DFT (r2SCAN) run on Ca9In3O2 (10-10) (P-3m1) finished: specific surface energy = 0.72 J m⁻²
DFT (r2SCAN) run on HfTeO5 (C2/c), (11-2) surface finished: ionization potential = 7.22 eV
r2SCANh run on Cu6Cr3RhMo4O24 (R-3) finished: mean atomic volume = 10.3 Å^3/atom
DFT (r2SCAN) run on Ag2NbSbO6 (R3) finished: net magnetic moment μ = 0.00 Bohr magnetons per atom
hybrid DFT (HSE06) run on LiMgTiF6 (P312) finished: absolute Raman efficiency of the dominant line above 50 cm⁻¹ at the HSE06 level = 4.6 10⁻⁹ per cm and steradian, HSE06-calculated total Raman efficiency S_tot for shifts above 50 cm⁻¹ without LO lines = 18.4 10⁻⁹ per cm and steradian, fraction of the total integrated Raman intensity in the strongest peak (HSE06) = 25 %, HSE06 maximum zone-center phonon frequency without the non-analytical term correction = 541 cm^-1
DFT (r2SCAN) run on BeCu2Sr (10-17) (R-3m) finished: vacuum work function = 3.12 eV
r2SCAN+rVV10 run on Ba2Sr2AsPH2 (P21), (102) surface finished: ionization potential = 2.95 eV
DFT (r2SCAN) run on ordered Sn0.5Ge0.5 (1 1 1) (F-43m) finished: specific surface energy = 1.02 J m⁻²